Calculated properties

PET-OMat-S+D3(BJ) (machine-learned potential) run on Na3Cu3P2S8 (P1, #1) finished: heat of formation = -0.65 eV per atom
PET-OMat-S (machine-learned potential) run on Co3Cu4 (I4mm, #107), (1 0 0) slab, 5.0 Å film (remark: doubtful: the cells may differ in a second way, such as a distortion that only some of them made, so their differences needn't come from the stated change) finished: surface energy per unit area = 1.82 J/m²
r²SCAN run on InGa5TeSe5, 2D form finished: unit cell dimension a = 3.869 Å, lattice constant b = 20.05 Å, geometric thickness (center to center of the outermost atoms) = 5.131 Å
vdW-DF-cx run on SrIr2CuGa4 (R-3m, #166), (11-20) slab, 6.3 Å film (remark: doubtful: it includes the strain energy of another functional's geometry) finished: surface energy per unit area = 1.32 J/m²
PET-MAD-S 1.6 (machine-learned potential) run on ordered CaGa2Sn0.75Ge0.25 (I4/mmm, #139) finished: average volume per atom = 21.7 A^3/atom
vdW-DF2 run on HfSnS2Te2 (P-3m1, #164), neutral Sn_Hf center, 24-atom cell finished: average DOS within approximately ±0.4 eV of the Fermi level = 0.364 states/eV per atom
HISS run on Fe4Co6Ni5Pd (P1) finished: calculated E_g = 0.00 eV
BLYP run on Y2IrPd3Ga4 (P-4m2, #115), Si_Ga center (site 2 of 3), 1 in 12 (remark: doubtful: it includes the strain energy of another functional's geometry) finished: substitution energy E_sub = 0.18 eV